According to GGA-PBEsol, Zr2MoNb2N5 (R3m) has an energy of formation of -1.33 eV per atom.
According to GGA-PBEsol, YPd2B2C (I4/mmm) has an energy of formation of -0.54 eV per atom.
In experiments on MgTiO3 (R-3), the formation enthalpy is -1573.6 kJ/mol. At the SCAN level, MgTiO3 (I4/mcm) (remark: doubtful: it includes the strain energy of another functional's geometry) shows an energy of formation of -3.06 eV per atom.
At the GGA-PBE level, Hf3ZrC3N (Pmmm) shows an energy of formation of -1.23 eV per atom.
According to vdW-DF-cx, TiNiGe (Pnma) has an energy of formation of -0.70 eV per atom.
At the MACE-MPA-0 (machine-learned potential) level, ordered Ga0.5Al0.5Sb (Pmc2_1) shows an energy of formation of -0.17 eV per atom.
According to rSCAN, Ni2PdSn (Fm-3m) has an energy of formation of -0.21 eV per atom.
At the MACE-MPA-0 (machine-learned potential) level, NaLaPb2O6 (P4/mmm) shows an energy of formation of -1.69 eV per atom.